* HfNb2Mo (P4/mmm), (110) surface, 6.8 Å film: DFT-LDA (remark: doubtful: it includes the strain energy of another functional's geometry) surface energy γ 2.40 J/m^2
* (100) η-UO<sub>3</sub> surface, 10.4 Å film: SevenNet-l3i5 (machine-learned potential) surface energy γ 0.58 J/m^2
* Nb-Co-Al compound Nb<sub>2</sub>Co<sub>3</sub>Al (P6<sub>3</sub>/mmc), (10-10) surface, 4.2 Å film: r²SCAN surface energy γ 2.95 J/m^2
* Rh-Ni-Zn compound RhNiZn<sub>2</sub> (Fm-3m), (110) surface, 8.2 Å film: HSE (remark: doubtful: it includes the strain energy of another functional's geometry) surface energy γ 1.66 J/m^2
* Co-Pt-Cu compound CoPtCu (I4mm), (100) surface, 5.3 Å film: HSE (remark: doubtful: it includes the strain energy of another functional's geometry) surface energy γ 1.74 J/m^2
* (11-20) GePbC surface (P-3m1), 3.9 Å film: PET-MAD-S 1.6 (machine-learned potential) surface energy γ 0.89 J/m^2
* (11-20) rhombohedral Po surface, 11.9 Å film: GGA-PBEsol surface energy γ 0.38 J/m^2
* Mo-Ir compound MoIr<sub>2</sub> (Cmcm), (001) surface, 10.9 Å film: PET-OMat-S (machine-learned potential) surface energy γ 2.50 J/m^2
* Zr-Rh-Au-Al compound Zr<sub>3</sub>Rh<sub>2</sub>AuAl<sub>3</sub> (P-62m), (10-10) surface, 12.5 Å film: r²SCAN surface energy γ 2.12 J/m^2
* barium copper silicide BaCu<sub>2</sub>Si (Pmmn), (100) surface, 4.2 Å film: r²SCAN surface energy γ 0.93 J/m^2
* molybdenum indium oxide MoInO<sub>4</sub> (Cmmm), (010) surface, 6.8 Å film: vdW-DF-C09 (remark: doubtful: it includes the strain energy of another functional's geometry) surface energy γ 0.80 J/m^2
* magnesium vanadium selenide MgV<sub>2</sub>Se<sub>4</sub> (C2/m), (010) surface, 8.5 Å film: PET-OMat-S (machine-learned potential) surface energy γ 0.52 J/m^2